Crystal; Symmetry; Theory; Minimum direct gap minus fundamental gap from HSE06 with spin-orbit coupling [eV]; Spin–orbit lowering of the HSE06 gap Eg [eV]
MnThNaH6; F-43m, no. 216; HSE06 with spin-orbit coupling; 0.09; 0.01